At the ωB97M-V//ωB97X-D3(BJ) level, the gas-phase dissociation GaMe2(OAc)⁻ (rearranged) → GaMe(OAc)⁻ + CH3 (remark: not checked against measurements; the ion is at best metastable) shows a dissociation energy at 0 K of 1.62 eV. At the ωB97M-V//ωB97X-D3(BJ) level, the gas-phase dissociation Nb(NtBu)Br2⁻ → Nb(NtBu)Br⁻ + Br (remark: not checked against measurements) shows a dissociation energy at 0 K of 4.61 eV. According to ωB97M-V//ωB97X-D3(BJ), the gas-phase dissociation SiH3⁻ → SiH2⁻ + H (remark: not checked against measurements) has a dissociation energy at 0 K of 3.28 eV. At the ωB97M-V//ωB97X-D3(BJ) level, the gas-phase dissociation SnEtCl2⁻ → SnCl2 + C2H5⁻ (remark: not checked against measurements) shows a dissociation energy at 0 K of 4.18 eV. According to ωB97M-V//ωB97X-D3(BJ), the unimolecular decomposition of isolated Rh(O2CH)⁺ to O2CH and Rh⁺ (remark: not checked against measurements; an atom's spin-orbit lowering may be too small) has a dissociation energy at 0 K of 2.69 eV. At the ωB97M-V//ωB97X-D3(BJ) level, the Be⁺ + O dissociation channel of isolated BeO⁺ (remark: not checked against measurements) shows a dissociation energy at 0 K of 3.76 eV. According to ωB97M-V//ωB97X-D3(BJ), the F⁻ + CrOF2 dissociation channel of isolated CrOF3⁻ (remark: not checked against measurements; the double hybrid and the other functionals disagree) has a dissociation energy at 0 K of 4.14 eV. At the ωB97M-V//ωB97X-D3(BJ) level, the gas-phase dissociation Cu(acac)(PF3)⁺ → Cu(acac)⁺ + PF3 (acac: acetylacetonato) (remark: not checked against measurements; the double hybrid and the other functionals disagree) shows a dissociation energy at 0 K of 1.18 eV. According to ωB97M-V//ωB97X-D3(BJ), the O⁻ + RhBr2 dissociation channel of isolated RhOBr2⁻ (remark: not checked against measurements; unsure, as CCSD(T) disagrees) has a dissociation energy at 0 K of 5.42 eV. At the ωB97M-V//ωB97X-D3(BJ) level, the gas-phase dissociation Te(OH)(OMe)⁺ → Te(OMe) + OH⁺ (remark: not checked against measurements) shows a dissociation energy at 0 K of 7.67 eV. At the ωB97M-V//ωB97X-D3(BJ) level, the gas-phase dissociation AlMe2I⁻ → AlMeI⁻ + CH3 (remark: not checked against measurements) shows a dissociation energy at 0 K of 2.18 eV. According to ωB97M-V//ωB97X-D3(BJ), the dissociation of gaseous SiF2I⁺ into SiFI and F⁺ (remark: not checked against measurements) has a dissociation energy at 0 K of 13.88 eV. According to ωB97M-V//ωB97X-D3(BJ), the H⁻ + PbH3 dissociation channel of isolated PbH4⁻ (remark: not checked against measurements; the ion is at best metastable) has a dissociation energy at 0 K of 1.95 eV. At the ωB97M-V//ωB97X-D3(BJ) level, the gas-phase dissociation InCl2(dmae)⁺ (rearranged) → InCl2⁺ + dmae (dmae: 2-dimethylaminoethoxo) (remark: not checked against measurements) shows a dissociation energy at 0 K of 3.50 eV. At the ωB97M-V//ωB97X-D3(BJ) level, the F⁻ + HfH2F dissociation channel of isolated HfH2F2⁻ (remark: not checked against measurements; a structure keeps a stray imaginary mode) shows a dissociation energy at 0 K of 4.23 eV. At the ωB97M-V//ωB97X-D3(BJ) level, the gas-phase dissociation AuCl(PH3)⁺ → Au(PH3) + Cl⁺ (remark: not checked against measurements) shows a dissociation energy at 0 K of 7.99 eV.